Computed values

Within GGA-PBEsol, rhombohedral CaCo$_2$O$_6$Zr [R32] (at 4.5 GPa) is found to have a calculated band gap of 0.28 eV.
Cs2PdC2 [P-3m1] was studied in GGA-PBE, where its calculated band gap equals 1.71 eV.